Calculated properties

With PET-MAD-S 1.6+D3(BJ) (machine-learned potential), we obtain for ZnAt2 (space group P-3m1, No. 164) a shear modulus (VRH average) of 11.06 GPa, a VRH Young's modulus of 28.82 GPa, an elastic modulus C11 of 50.32 GPa, an elastic modulus C12 of 24.77 GPa, an elastic modulus C13 of 11.03 GPa and an elastic modulus C33 of 33.91 GPa. With PET-OMat-S (machine-learned potential), we obtain for IrPt4 (space group I4/m, No. 87) a shear modulus (VRH average) of 70.11 GPa, a VRH Young's modulus of 192.4 GPa, an elastic modulus C11 of 330.0 GPa, an elastic modulus C12 of 202.9 GPa, an elastic modulus C13 of 218.8 GPa and an elastic modulus C33 of 317.1 GPa.